Crystal; Symmetry; System; Theory; Result
RuPd2Si4; R-3m; -; r²SCAN; near-Fermi-level density of states (DOS, window half-width ≈ 0.2 eV) 0.360 states/eV per atom
Ti2SnSe6; P-31m; [11-20], [1-100] shear strain component = +1.2%; rev-vdW-DF2; "near-Fermi-level density of states (DOS, window half-width ≈ 0.2 eV) 0.401 states/eV per atom; E_strain 0.251 meV per atom; shear stress 0.300 GPa"